compound & space group & system & theory & remark & result \\
\hline
Mg-Cu-In compound MgCuIn4 & I4/mcm, #140 & point defect Li_Mg, 1 out of 4 & DFT (PBEsol) & doubtful & DOS near E_F (about ±0.4 eV) 0.316 states/eV per atom \\
YTi6Sn4 & R-3m & (10-11) surface, 14.5 Å film & HSE03 & doubtful: it includes the strain energy of another functional's geometry & surface energy 1.66 J/m2 \\
MgCo2P2 & I4/mmm & Fe substituting for Co, 1 in 10 & MGGAC & - & DOS near E_F (about ±0.4 eV) 0.515 states/eV per atom \\
BaCuO2 (barium copper oxide) & P3121, #152 & - & OFR2 & doubtful: it includes the strain energy of another functional's geometry & formation enthalpy -1.69 eV/atom \\
CaAl2Se4 & I422 & (100) surface, 3.7 Å film & SCAN & - & IP 6.20 eV \\
ordered Y2Si0.5Ge0.5S & I-4m2, #119 & (1 0 0)-oriented surface, 14.1 Å thick film & DFT (PBEsol) & - & WF 3.77 eV \\
Sc-Ni-Zn compound ScNi2Zn & P4/mmm, #123 & (1 1 0)-oriented surface, 11.0 Å thick film & r2SCAN meta-GGA & - & DOS near E_F (about ±0.2 eV) 0.448 states/eV per atom \\
Sc-Ti-In compound Sc4TiIn5 & P4/mmm, #123 & - & PET-OMat-S (machine-learned potential) & - & elastic tensor component C44 56.38 GPa; VRH Poisson's ratio 0.277; aggregate compressional wave velocity V_P 4.362 km s⁻¹; isotropic aggregate V_S 2.424 km s⁻¹; Debye temperature from elastic wave velocities 287.5 K \\
TaCu2Al & P4/mmm & (110) surface, 6.1 Å film & HSE06 hybrid DFT & - & WF 4.38 eV \\
ZrTi2Si2 (zirconium titanium silicide) & P4/mbm, #127 & - & r2SCAN meta-GGA & - & formation enthalpy -0.78 eV/atom \\
BaSrCdPBi & Cmc21, #36 & (1 0 0)-oriented surface, 6.9 Å thick film & DFT (PBEsol) & - & IP 3.53 eV \\
Ti-Co-Ag compound Ti4CoAg & P4/mmm, #123 & point defect V_Ti^{0} (13-fold site), 24-atom supercell & r2SCAN meta-GGA & - & DOS near E_F (about ±0.4 eV) 0.722 states/eV per atom; degree of spin polarisation around E_F -0.02 %; net spin magnetic moment per cell 5.493 Bohr magnetons; largest atomic spin magnetic moment 1.182 Bohr magnetons \\